First-principles data

| Formula | Case | Theory | Theoretical initial thin-slab band gap including surface states [eV] | E_HOMO − E_vac of the slab before reaction [eV] | Energy of the lowest unoccupied state of the initial slab, referenced to vacuum [eV] | Theoretical thin-slab energy gap at the reaction saddle point, taking surface states into account [eV] | Theoretical E_g of the thin slab with adsorbed products, surface states included [eV] |
|---|---|---|---|---|---|---|---|
| α-cristobalite SiO2(101) slab terminated by 4.9 single Si–OH groups per nm² of surface | etch step (*O)3Si(OH) + H2O(g) → (*O)2Si(OH)2 + *OH (H2O breaking the Si-O back bond, with a neighbouring group of the surface as the proton's relay), supercell cross-section 1.63 nm² | HSE06-D3(BJ)//r2SCAN+rVV10 | 7.75 | -9.19 | -1.44 | 7.26 | 7.60 |